When NbTi3C2Si2 in Pmm2 is calculated with r2SCAN+SOC, the DOS within ~0.2 eV of E$_F$ is 0.611 states/eV per atom.
We ran PBEsol+DMFT on TiIn$_3$ in I4/mmm and found that its largest screened d-shell local moment in the paramagnetic phase is 0.242 Bohr magnetons, its maximum instantaneous local moment of a d shell is 1.722 Bohr magnetons and its ratio of the quasiparticle effective mass to the band mass is 1.228.
We ran HSE on Mg$_3$Zn$_3$S$_2$Se$_4$ in Cm (ε_[010] = +1%, uniaxial) and found that its calculated bandgap is 3.04 eV.
Experiment gives GaAs0.25Sb0.75 (alloy, F-43m) a band gap of 0.68 eV (polycrystal, 300 K, optical). We ran SCAN0 on Ga4AsSb3 in P-4m2 and found that its calculated bandgap is 1.22 eV.